Simulation summary

## SiSe (Cmc2₁), (010) surface plane
DFT-r2SCAN results
surface energy per unit area: 0.04 J m⁻²